DFT results

We ran LAK on r²SCAN geometries on an O atom (bonded to 1 In and 3 Ga; 3.99 Å from the defect) at interstitial H (charge -1; as a hydroxyl; nearest metals Zn at 2.4 Å, Ga at 2.5 Å, Zn at 2.6 Å, Ga at 2.6 Å and In at 3.1 Å) in amorphous In-Ga-Zn-O (In:Ga:Zn = 1:4:1) (remark: such values missed their lab check; a learned potential made the glass; metals trap two of the electrons, and in HSE06 such forms are almost never as stable as charge +1; includes a lasting rearrangement of the glass) and found that its quadrupole coupling C_Q of ¹⁷O is -2.15 MHz.
We ran r2SCAN on an O atom (bonded to 2 Ga and 1 Zn; 3.03 Å from the defect) at interstitial H (charge -1; as H on metal; nearest metals Zn at 1.7 Å, Ga at 1.7 Å, Zn at 2.8 Å, Ga at 3.1 Å and Ga at 3.1 Å) in amorphous Ga-Zn oxide (Ga:Zn = 5:1) (remark: such values missed their lab check; a learned potential made the glass; usually not the lowest form at this charge; the sign means little, as η is near 1) and found that its quadrupole coupling C_Q of ¹⁷O is 5.04 MHz and its field-gradient asymmetry η is 1.
When an O atom (bonded to 1 In, 1 Ga and 2 Zn; 2.95 Å from the defect) at interstitial H (charge +1; as a hydroxyl; nearest metals Ga at 2.5 Å, Zn at 2.6 Å, Zn at 2.8 Å, In at 2.9 Å and In at 2.9 Å) in amorphous In-Ga-Zn-O (In:Ga:Zn = 2:3:1) is calculated with r2SCAN (remark: such values missed their lab check; a learned potential made the glass), the quadrupole coupling C_Q of ¹⁷O is -2.18 MHz and the field-gradient asymmetry η is 0.44.
When an O atom (bonded to 1 In and 2 Ga; 3.36 Å from the defect) at interstitial H (charge -1; as a hydroxyl; nearest metals Ga at 2.3 Å, Ga at 2.8 Å, Ga at 2.8 Å, Ga at 2.8 Å and Ga at 3.2 Å) in indium gallium oxide (amorphous, 1 In per 5 Ga) is calculated with r2SCAN (remark: such values missed their lab check; a learned potential made the glass; the structure isn't a minimum in HSE06; metals trap two of the electrons, and in HSE06 such forms are almost never as stable as charge +1), the quadrupole coupling C_Q of ¹⁷O is 4.58 MHz and the field-gradient asymmetry η is 0.47.
We ran r2SCAN on an O atom (bonded to 2 In and 1 Zn; to 3 In and 1 Zn without the defect; 3.96 Å from the defect) at an O vacancy holding one H (charge -1; as H on metal; the missing O was bonded to 2 In and 1 Ga; nearest metals Ga at 1.9 Å, In at 2.3 Å, In at 2.3 Å, In at 3.3 Å and In at 3.5 Å) in amorphous In-Ga-Zn oxide (In:Ga:Zn = 3:2:1) (remark: such values missed their lab check; a learned potential made the glass; it may ionize in a larger cell; metals trap two of the electrons, and in HSE06 such forms are almost never as stable as charge +1) and found that its quadrupole coupling C_Q of ¹⁷O is 4.77 MHz and its field-gradient asymmetry η is 0.30.
We ran HSE06 on r²SCAN geometries on an O atom (bonded to 2 Ga and 1 Zn; 3.89 Å from the defect) at interstitial H (charge -1; as H on metal; nearest metals Ga at 1.6 Å, Ga at 2.5 Å, Ga at 2.9 Å, Ga at 3.0 Å and Ga at 3.2 Å) in gallium zinc oxide (amorphous, 2 Ga per 1 Zn) (remark: such values missed their lab check; a learned potential made the glass; usually not the lowest form at this charge) and found that its quadrupole coupling C_Q of ¹⁷O is 5.31 MHz.
When an O atom (bonded to 1 In and 2 Ga; 2.58 Å from the defect) at interstitial H (charge -1; as H on metal; nearest metals In at 1.9 Å, In at 2.0 Å, Ga at 3.2 Å, Ga at 3.2 Å and In at 3.5 Å) in amorphous In-Ga oxide (In:Ga = 1:2) is calculated with r2SCAN (remark: such values missed their lab check; a learned potential made the glass; usually not the lowest form at this charge; includes a lasting rearrangement of the glass), the quadrupole coupling C_Q of ¹⁷O is 4.84 MHz and the field-gradient asymmetry η is 0.54.
When an O atom (bonded to 2 Ga and 1 Zn; 3.95 Å from the defect) at interstitial H (charge -1; as a hydroxyl; nearest metals Zn at 2.4 Å, Ga at 2.5 Å, Ga at 2.6 Å, Zn at 2.7 Å and Ga at 3.0 Å) in amorphous Ga-Zn oxide (Ga:Zn = 1:1) is calculated with HSE06 on r²SCAN geometries (remark: such values missed their lab check; a learned potential made the glass; metals trap two of the electrons; includes a lasting rearrangement of the glass), the quadrupole coupling C_Q of ¹⁷O is -5.82 MHz.